Q: What does DFT (PBEsol) give for BaRh2Sn [R-3m]?
A: The bulk resistivity × MFP, basal plane is 9.535 10⁻¹⁶ Ω m².

Q: What does DFT (PBEsol) give for La2MgO2 [I4/mmm, #139]?
A: The bulk resistivity × MFP, basal plane is 14.48 10⁻¹⁶ Ω m², the Poisson's ratio ν_H in the Hill approximation is 0.277, the isotropic aggregate V_P is 3.912 km s⁻¹, the polycrystalline transverse sound velocity is 2.174 km s⁻¹ and the Debye temperature from elastic constants is 251.9 K.

Q: What does r2SCAN meta-GGA give for CuInTi [P63/mmc, #194]?
A: The bulk resistivity × MFP, basal plane is 21.52 10⁻¹⁶ Ω m², the c-axis resistivity–mean free path product is 4.872 10⁻¹⁶ Ω m², the Poisson's ratio ν_H in the Hill approximation is 0.293, the isotropic aggregate V_P is 5.052 km s⁻¹, the polycrystalline transverse sound velocity is 2.732 km s⁻¹ and the Debye temperature from elastic constants is 356.4 K.

Task: estimate the DFT (PBEsol) result for WP [P63/mmc] (started as wurtzite).
Answer: bulk resistivity × MFP, basal plane 8.535 10⁻¹⁶ Ω m², c-axis resistivity–mean free path product 6.452 10⁻¹⁶ Ω m² and ΔE relative to Pnma 733.7 meV/atom

Q: What does r2SCAN meta-GGA give for TiNbSb [I4mm]?
A: The bulk resistivity × MFP, basal plane is 17.10 10⁻¹⁶ Ω m² and the c-axis resistivity–mean free path product is 12.63 10⁻¹⁶ Ω m².

Q: What does DFT (PBEsol) give for WS (tungsten monosulfide) [I41md, #109]?
A: The bulk resistivity × MFP, basal plane is 6.834 10⁻¹⁶ Ω m² and the c-axis resistivity–mean free path product is 12.95 10⁻¹⁶ Ω m².

Task: estimate the DFT (PBEsol) result for Ge2LaMgPt [I-4m2, #119].
Answer: bulk resistivity × MFP, basal plane 22.42 10⁻¹⁶ Ω m², c-axis resistivity–mean free path product 26.27 10⁻¹⁶ Ω m², Poisson's ratio ν_H in the Hill approximation 0.261, isotropic aggregate V_P 4.575 km s⁻¹, polycrystalline transverse sound velocity 2.600 km s⁻¹ and Debye temperature from elastic constants 319.3 K

Q: What does DFT (PBEsol) give for Ta3Sn [P4/mmm]?
A: The bulk resistivity × MFP, basal plane is 13.90 10⁻¹⁶ Ω m² and the c-axis resistivity–mean free path product is 8.895 10⁻¹⁶ Ω m².

Task: estimate the DFT (PBEsol) result for Ba2MgCu [R3m] (on the lattice of Ba2MgPd).
Answer: bulk resistivity × MFP, basal plane 18.41 10⁻¹⁶ Ω m² and c-axis resistivity–mean free path product 31.54 10⁻¹⁶ Ω m²

Q: What does MS0 give for Au (gold) (+1.5% uniaxial strain along [111], other dimensions held)?
A: The bulk resistivity × MFP, basal plane is 8.281 10⁻¹⁶ Ω m², the c-axis resistivity–mean free path product is 8.483 10⁻¹⁶ Ω m², the strain energy is 2.499 meV/atom and the stress along the uniaxial loading direction (positive for tension) is 2.884 GPa.

Q: What does DFT (PBEsol) give for Ag2CuW [I4/mmm, #139] (on the lattice of WRh2Cu)?
A: The bulk resistivity × MFP, basal plane is 11.63 10⁻¹⁶ Ω m² and the c-axis resistivity–mean free path product is 13.26 10⁻¹⁶ Ω m².

Q: What does DFT (PBEsol) give for CSi3 [P3m1, #156]?
A: The bulk resistivity × MFP, basal plane is 15.21 10⁻¹⁶ Ω m² and the c-axis resistivity–mean free path product is 36.19 10⁻¹⁶ Ω m².

Q: What does DFT (PBEsol) give for La2PtCuGe2 [P-6m2]?
A: The bulk resistivity × MFP, basal plane is 15.33 10⁻¹⁶ Ω m², the Poisson's ratio ν_H in the Hill approximation is 0.326, the isotropic aggregate V_P is 4.056 km s⁻¹, the polycrystalline transverse sound velocity is 2.062 km s⁻¹ and the Debye temperature from elastic constants is 245.8 K.

Q: What does r2SCAN meta-GGA give for AlHf2Ta [P4/mmm, #123]?
A: The bulk resistivity × MFP, basal plane is 15.27 10⁻¹⁶ Ω m² and the c-axis resistivity–mean free path product is 9.378 10⁻¹⁶ Ω m².

Q: What does r2SCAN meta-GGA give for Nb3V [P4/mmm, #123]?
A: The bulk resistivity × MFP, basal plane is 4.195 10⁻¹⁶ Ω m² and the c-axis resistivity–mean free path product is 3.974 10⁻¹⁶ Ω m².

Q: What does DFT (PBEsol) give for CaIrLaSr2 [P4/mmm, #123]?
A: The bulk resistivity × MFP, basal plane is 24.01 10⁻¹⁶ Ω m², the c-axis resistivity–mean free path product is 28.86 10⁻¹⁶ Ω m², the Poisson's ratio ν_H in the Hill approximation is 0.277, the isotropic aggregate V_P is 3.498 km s⁻¹, the polycrystalline transverse sound velocity is 1.944 km s⁻¹ and the Debye temperature from elastic constants is 190.5 K.